{"formula": "CoTi3S6", "sg": "R3", "case": "R3-ordered, unlike-pair fraction 50%", "xc": "PET-OMat-S (machine-learned potential)", "mean atomic volume [A^3/atom]": 17.0}
{"formula": "CaPO3", "sg": "R-3", "xc": "r2SCAN+D3(BJ)", "strong optical absorption onset E_onset at 10 μm⁻¹ [eV]": 2.884, "R at 589 nm [%]": 18.83, "refractive index at a wavelength of 589 nm": 2.533, "optical extinction coefficient at a wavelength of 589 nm": 0.000, "refractive index at a wavelength of 193 nm": 2.085, "optical extinction coefficient at a wavelength of 193 nm": 0.558}
{"formula": "PtCo5MoTi", "sg": "Pmm2", "xc": "r²SCAN", "density of states within about 0.2 eV of the Fermi energy [states/eV per atom]": 0.828, "arithmetic mean of the Voigt and Reuss shear moduli [GPa]": 151.1, "Young's modulus (Voigt–Reuss–Hill average) [GPa]": 380.5, "Poisson's ratio from the Hill-averaged bulk and shear moduli": 0.259, "longitudinal wave velocity of the polycrystalline aggregate [km/s]": 6.469, "aggregate shear-wave velocity VS [km/s]": 3.689}
{"formula": "In2Rb2As2O", "sg": "C2/m", "xc": "LAK", "calculated minimum direct band gap [eV]": 1.348}
{"formula": "GeSe2", "sg": "I-42d", "xc": "PET-MAD-S 1.6 (machine-learned potential)", "mean atomic volume [A^3/atom]": 28.0}
{"formula": "SrO2", "sg": "Pnma", "case": "+1.5% biaxial strain parallel to (010)", "xc": "PBEsol", "maximum first-shell Sr–neighbour separation r_max [Å]": 2.548, "(010) out-of-plane strain [%]": -0.572}
{"formula": "PbCa2I6", "sg": "P-31m", "xc": "PBEsol+D3(BJ)", "orientationally averaged effective hole mass (harmonic average) [m₀]": 0.756, "arithmetic mean of the Voigt and Reuss shear moduli [GPa]": 10.32, "Young's modulus (Voigt–Reuss–Hill average) [GPa]": 26.58, "elastic stiffness coefficient c11 [GPa]": 36.61, "elastic stiffness coefficient c12 [GPa]": 11.66}
{"formula": "Fe3V", "sg": "Pm-3m", "xc": "r²SCAN", "remark": "doubtful", "magnetic moment per atom [Bohr magnetons per atom]": 1.19}